Simulation summary

crystal, space group, system, method, result
monoclinic NaCrVO₅, C2/c, -, r2SCAN+U, energy above hull 36 meV/atom; density 3.63 g/cm³
orthorhombic Sc₅SbSe₄, Immm, Mössbauer hyperfine parameters of 121Sb, r²SCAN, isomer shift against InSb (Sb) 1.61 mm/s; quadrupole coupling (Sb) 1.71 mm/s; field gradient Vzz (Sb) -3.90 ×10²¹ V/m²; field gradient's asymmetry (Sb) 0.27
rhombohedral CaLaNi₂, R3m, -, r2SCAN+rVV10, states at the Fermi level per eV per atom of its element (Ca 3d) 0.31; states at the Fermi level per eV per atom of its element (La 5d) 0.62; states at the Fermi level per eV per atom of its element (La 4f) 0.047; states at the Fermi level per eV per atom of its element (Ni 3d) 0.67
orthorhombic Ti₃IrN, Cmcm, -, r²SCAN, "electrons per atom (filled shells, Ti 3d) 2.7; band centre from the Fermi level (filled shells, Ti 3d) -2.33 eV; electrons per atom (filled shells, Ir 5d) 7.9; band centre from the Fermi level (filled shells, Ir 5d) -3.43 eV; electrons per atom (filled shells, N 2p) 4.2; band centre from the Fermi level (filled shells, N 2p) -5.27 eV"